Calculated properties

formula	space group	theory	heat of formation [eV per atom]	experimental value
BaS2	C2/c	HSE06	-1.60	-
Rb2LiSbCl6	P-3m1	r2SCAN+rVV10	-1.79	-
LaAu2In2	P4/nmm	r2SCAN	-0.68	-
LiCaAl	Pnma	r2SCAN	-0.18	-
KPd3As4	P6/mmm	r2SCAN	-0.27	-
CsCl-type LuPd	Pm-3m	PBEsol	-0.91	-
NaPa3O8	Cmmm	r2SCAN+rVV10	-3.75	-
NaLi5Sn2	I-42d	r2SCAN	-0.33	-
CsPt2Ge2	I4/mmm	r2SCAN+rVV10	-0.48	-
α-germanium selenide	Pnma	r2SCAN+D4	-0.22	formation enthalpy = -50.3 kJ/mol, or -0.261 eV/atom (298.15 K, fluorine combustion calorimetry)
YbClF	P4/nmm	r2SCAN	-3.38	-
Tl2ZnF4	I4/mmm	r2SCAN	-2.22	-
LiYSbAs	P4/nmm	r2SCAN	-1.03	-
LuHSe	P63/mmc	r2SCAN	-1.51	-
Zr5ZnSn3	P63/mcm	r2SCAN	-0.64	-
Ba4LaSbTe4	I4/mmm	r2SCAN+rVV10	-1.94	-